Crystal, Symmetry, System, Method, Theoretical E_gap [eV]
NaLiZnTe2, P3m1, "(11-20) surface, 6.6 Å film", HSE06, 2.70